Simulation summary

Compound & System & Theory & Remark & Result \\
\hline
a bilayer of GaSe-type In2SeTe (Se-In-In-Te from the bottom) sliding from AbbA BaaB to AbbA CbbC stacking & sites lettered from the bottom, anions in capitals & HSE06-D3(BJ) on r²SCAN+rVV10 geometries & not checked against measurements & electrostatic potential step change (top − bottom, in vacuum) 7.8 mV; magnitude of ΔP_2D/2 on switching (out-of-plane dipole per unit area) 0.035 pC/m \\
bilayer of GaSe-type Ga2SeTe (Te-Ga-Ga-Se from the bottom) on ZrSe2 sliding from AbC AbbA to AbC BccB stacking & site letters run upward, cations lowercase and anions uppercase, layers constrained to equal in-plane lattice constants & r²SCAN+rVV10 & not checked against measurements; rough, as the gap is nearly or fully closed & electrostatic potential step change (top − bottom, in vacuum) -68.4 mV; magnitude of ΔP_2D/2 on switching (out-of-plane dipole per unit area) 0.303 pC/m; interlayer binding energy (in AbC AbbA stacking) 16.69 meV/Å²; sliding barrier out of AbC AbbA stacking 21.43 meV per unit cell; activation energy for interlayer sliding per unit area from AbC AbbA stacking 1.666 meV Å⁻²; sliding barrier out of AbC BccB stacking 8.20 meV per unit cell \\